Within r2SCAN, CsTi3W6Si18N36 (P-6m2, no. 187) is found to have an energy of formation of -1.15 eV/atom.
Within r2SCAN, KCuU2V2O12 (P21/c, no. 14) is found to have a density of 4.43 g/cm³ and a cohesive energy of 5.98 eV/atom.
The (130) facet of hafnium gallium carbide Hf4GaC2 (Cmcm, no. 63) was studied in r2SCAN, where its surface energy equals 1.94 J/m2.
Within RPBE, the (10-10) surface of Ti2W2C3N (P63/mmc) is found to have an adsorption energy of N by RPBE of -0.59 eV.
Within r2SCAN, GeSi2O6 (P32, no. 145) is found to have a bulk modulus of 42 GPa.
Within r2SCAN, FeSi6P4 (P1, no. 1) is found to have a net moment of 0.00 μB/atom.
the lanthanum titanium rhenium germanide La16Ti15ReGe16 (I-42m, no. 121) was studied in r2SCAN, where its density equals 6.29 g/cm³, its energy above competing phases equals 41 meV/atom, its cohesive energy equals 4.94 eV/atom and its states at Fermi level equals 0.29 per eV per atom.
Within r2SCAN, Ta16Au3C8Sb3 (Imm2, no. 44) is found to have a bulk modulus of 206 GPa.
Within evGW0, the calcium oxide CaO is found to have a calculated band gap of 6.81 eV. As measured, it has a band gap of 7.03 eV.
SnGe3(SeO3)8 (R-3, no. 148) was studied in HSE06, where its calculated band gap equals 5.07 eV.
the Sc3ZrSi3Bi (010) surface (Cmcm, no. 63) was studied in r²SCAN+rVV10, where its work function equals 4.51 eV.
HgTiO3 (R-3) was studied in r2SCAN, where its energy of formation equals -2.10 eV/atom.
Within r2SCAN, La6MoSb2 (P-62m) is found to have a volume of 32.1 Å³/atom.
GdMg11FeSi11O36 (Pm) was studied in r2SCAN, where its density equals 4.47 g/cm³ and its cohesive energy equals 5.80 eV/atom.
ScAl(BO3)2 (R-3, no. 148) was studied in HSE06, where its calculated band gap equals 6.44 eV.
the holmium gallium antimonide Ho15Ga29Sb (Cm, no. 8) was studied in HSE06, where its volume equals 20.8 Å³/atom.